Simulation summary

| compound | system | theory | nearest nonbonded approach of adsorbate C to surface S [Å] | largest adsorption-induced change in C-F bond length [Å] |
|---|---|---|---|---|
| freestanding MoS2 monolayer with adsorbed CF2 | coverage 0.72 × 10¹⁴ cm⁻², molecular state | r2SCAN+rVV10 | 3.00 | 0.002 |